DFT results

DFT (r2SCAN) predicts that Cu2GaTeSe2 in Cc, #9 has a states at the Fermi level of 0.45 per eV per atom.